With HSE, we obtain for Ba₂LiO₆Ti (Fm-3m) (lattice fixed to that of LiBa₂RuO₆) a density of states within about 0.2 eV of the Fermi energy of 0.421 states/eV per atom, a spin polarisation of the electronic states near the Fermi level of -100 % and a maximum local spin moment of 0.534 μB.

With SG4, we obtain for CaCu₂Sn₂ (C2/m) (lattice fixed to that of SrCu₂Sn₂) a density of states within about 0.2 eV of the Fermi energy of 0.383 states/eV per atom.

Calculations on F₂Fe₂OPb₂S₂ (I4/mmm) ((001)-plane biaxial strain: -3%) with PBEsol+SOC yield a density of states within about 0.2 eV of the Fermi energy of 0.501 states/eV per atom, a maximum local spin moment of 3.121 μB and a max. abs. orbital moment on a single atom of 0.048 μB.

With WC, we obtain for Pd₃ScZn₂ (P4/mmm) a density of states within about 0.2 eV of the Fermi energy of 0.309 states/eV per atom.

Calculations on Al₃Ga₂N₃P₂ (R3m) with r2SCAN+SOC yield a density of states within about 0.2 eV of the Fermi energy of 0.052 states/eV per atom.

Calculations on Rh₃Sb (Pm-3m) ((001)-plane biaxial strain: +2.4%) with SCAN yield a density of states within about 0.2 eV of the Fermi energy of 0.494 states/eV per atom, an average Fermi velocity of 3.497 10⁵ m/s, an E_strain of 20.23 meV/atom and an average in-plane normal stress (+ tensile, − compressive) of 7.783 GPa.

With DFT-LDA, we obtain for hcp silver (P6₃/mmc) (under +4.5% shear between [0001] and [11-20]) a density of states within about 0.2 eV of the Fermi energy of 0.277 states/eV per atom, an average Fermi velocity of 13.18 10⁵ m/s, an E_strain of 2.146 meV/atom and a shearing stress of 1.242 GPa.

With DFT-LDA, we obtain for CoRu₂W (P4/mmm) a density of states within about 0.2 eV of the Fermi energy of 0.837 states/eV per atom and an average Fermi velocity of 4.188 10⁵ m/s.

Calculations on Al₃Ni₂ (Immm) ((100)-plane biaxial strain: +2%) with WC yield a density of states within about 0.2 eV of the Fermi energy of 0.438 states/eV per atom.

With r²SCAN, we obtain for BiCu₂Hg (Pmmn) a density of states within about 0.2 eV of the Fermi energy of 0.332 states/eV per atom.

With r2SCAN+rVV10, we obtain for LaNiSi2 (R3m) (on the lattice of SrNiSi2) a density of states within about 0.2 eV of the Fermi energy of 0.479 states/eV per atom and an average Fermi velocity of 4.088 10⁵ m/s.

Calculations on ditantalum silicide (P-3m1) ((10-10)-plane biaxial strain: -2%) with mBEEF yield a density of states within about 0.2 eV of the Fermi energy of 0.399 states/eV per atom, an average Fermi velocity of 5.559 10⁵ m/s, an E_strain of 5.209 meV/atom and an average in-plane normal stress (+ tensile, − compressive) of -2.715 GPa.

With WC, we obtain for indium bismuthide (P4/nmm) a density of states within about 0.2 eV of the Fermi energy of 0.271 states/eV per atom and an average Fermi velocity of 6.605 10⁵ m/s.

With HSE, we obtain for Nb₂Pt (I4/mcm) ((001)-plane biaxial strain: -0.8%) a density of states within about 0.2 eV of the Fermi energy of 0.664 states/eV per atom, an E_strain of 3.482 meV/atom and an average in-plane normal stress (+ tensile, − compressive) of -3.984 GPa.

Calculations on PtWZr₆ (I4/mmm) with HSE yield a density of states within about 0.2 eV of the Fermi energy of 0.791 states/eV per atom.

With revTPSS, we obtain for Cu₂LaSb₂Sr (P-3m1) a density of states within about 0.2 eV of the Fermi energy of 0.373 states/eV per atom.

With DFT-LDA, we obtain for lanthanum nickel carbide (Amm2) a density of states within about 0.2 eV of the Fermi energy of 0.507 states/eV per atom and an average Fermi velocity of 3.004 10⁵ m/s.

Calculations on Co₂MgTa (P4/mmm) with GGA-PBEsol yield a density of states within about 0.2 eV of the Fermi energy of 0.740 states/eV per atom, an average Fermi velocity of 2.927 10⁵ m/s, a spin polarisation of the electronic states near the Fermi level of 20.87 %, a G_VRH of 67.93 GPa, an E_Hill of 174.1 GPa and a C11 of 249.8 GPa.

With HSE, we obtain for Ag₂AlCu (Imm2) (lattice fixed to that of Ag₂CuIn) a density of states within about 0.2 eV of the Fermi energy of 0.272 states/eV per atom and an average Fermi velocity of 13.00 10⁵ m/s.

With GGA-PBEsol, we obtain for AlTaTi (P4/nmm) (lattice fixed to that of MgTiTa) a density of states within about 0.2 eV of the Fermi energy of 1.114 states/eV per atom, a Drude ħω_p (rms average over x, y and z) of 4.534 eV, an ab-plane unscreened plasma frequency of 5.274 eV, a bare c-axis plasma frequency ωp,c of 2.457 eV, a ⟨ρλ⟩ (orientational average) of 9.196 10⁻¹⁶ Ω m² and a basal-plane ρλ of 6.867 10⁻¹⁶ Ω m².

With PBEsol+SOC, we obtain for W3Mn (Cmmm) a density of states within about 0.2 eV of the Fermi energy of 0.662 states/eV per atom, a maximum local spin moment of 1.875 μB and a max. abs. orbital moment on a single atom of 0.087 μB.

With GGA-PBEsol, we obtain for C₂NbTi (P-6m2) a density of states within about 0.2 eV of the Fermi energy of 0.291 states/eV per atom, an average Fermi velocity of 5.833 10⁵ m/s, a Drude ħω_p (rms average over x, y and z) of 4.748 eV, an ab-plane unscreened plasma frequency of 3.661 eV, a bare c-axis plasma frequency ωp,c of 6.390 eV and a ⟨ρλ⟩ (orientational average) of 13.56 10⁻¹⁶ Ω m².

With HSE, we obtain for Ca2MoCuN2 (Pmmm) a density of states within about 0.2 eV of the Fermi energy of 0.281 states/eV per atom, a spin polarisation of the electronic states near the Fermi level of -33.28 % and a maximum local spin moment of 1.497 μB.

Calculations on Zr4N3 (I4/mmm) with DFT-LDA yield a density of states within about 0.2 eV of the Fermi energy of 0.506 states/eV per atom.

Calculations on TiGeS2Se2 (P-3m1) with rVV10 yield a density of states within about 0.2 eV of the Fermi energy of 0.283 states/eV per atom, a G_VRH of 17.65 GPa, an E_Hill of 45.98 GPa, a C11 of 113.9 GPa, a C12 of 39.68 GPa and a C13 of 14.19 GPa.

Calculations on L12 Ni₃Pt ((110)-plane biaxial strain: -2%) with r2SCAN+SOC yield a density of states within about 0.2 eV of the Fermi energy of 1.180 states/eV per atom, a maximum local spin moment of 0.821 μB and a max. abs. orbital moment on a single atom of 0.099 μB.

With GGA-PBEsol, we obtain for CaLaCd2 (Fm-3m) a density of states within about 0.2 eV of the Fermi energy of 0.721 states/eV per atom, an average Fermi velocity of 4.582 10⁵ m/s, a Drude ħω_p (rms average over x, y and z) of 4.311 eV and a ⟨ρλ⟩ (orientational average) of 13.30 10⁻¹⁶ Ω m².

With LAK, we obtain for AlGaNSb (P-4m2) a density of states within about 0.2 eV of the Fermi energy of 0.287 states/eV per atom.

Calculations on BaCaMg (I4mm) (on the lattice of BaCaZn) with r2SCAN+SOC yield a density of states within about 0.2 eV of the Fermi energy of 1.053 states/eV per atom and an average Fermi velocity of 3.363 10⁵ m/s.

Calculations on tungsten (Pm-3n) (uniaxial strain ∥ [110]: +0.5%) with HSE yield a density of states within about 0.2 eV of the Fermi energy of 0.261 states/eV per atom, an E_strain of 0.393 meV/atom and a stress along the uniaxial loading direction (positive for tension) of 1.622 GPa.

Calculations on CaKO₂Rb (I4mm) with GGA-PBEsol yield a density of states within about 0.2 eV of the Fermi energy of 0.977 states/eV per atom.

With HSE, we obtain for Zr2MgIn (I4/mmm) a density of states within about 0.2 eV of the Fermi energy of 0.722 states/eV per atom and an average Fermi velocity of 4.667 10⁵ m/s.